Simulation summary

With PBEsol ΔSCF on r2SCAN+rVV10 geometries, we obtain for an O atom (in C4H13MoN2O; bonded to H and Mo; accepting 2 H bonds from O) of the adsorbed product of the step O-Mo(NMe2)3* + H2O → O-Mo(NMe2)2(OH)* + HNMe2 (earlier: Mo(NMe2)4 binds at O-H and loses NMe2 as HNMe2) on OH-terminated α-cristobalite SiO2(101) bearing 4.9 single Si–OH groups per square nanometer (coverage 0.61 per nm²) (remark: its lab check passed, but had no case like this; not fully relaxed in its magnetic state; the product may have lower forms) a BE(O 1s) relative to E_vac of the surface prior to adsorption (single-line experimental calibration) of 537.59 eV and an oxygen 1s core-electron binding energy shift (ΔCEBE) from the same level in the substrate of -0.35 eV.
Calculations on a surface O atom (bonded to 2 Hf, and to Si of the adsorbate; accepting an H bond from O; 0.3 Å below the adsorbate-free surface's top heavy atom) beside intact adsorbed SiF4 on aminated m-HfO2(001) (3.8 μ-NH2 nm⁻², 3.8 μ-OH nm⁻²) (coverage 0.95 per nm²) with PBEsol ΔSCF on r2SCAN+rVV10 geometries (remark: its lab check passed, but had no case like this; the surface is metastable, as it has a lower form) yield a BE(O 1s) relative to E_vac of the surface prior to adsorption (single-line experimental calibration) of 535.83 eV and an oxygen 1s core-electron binding energy shift (ΔCEBE) from the same level in the substrate of 1.02 eV.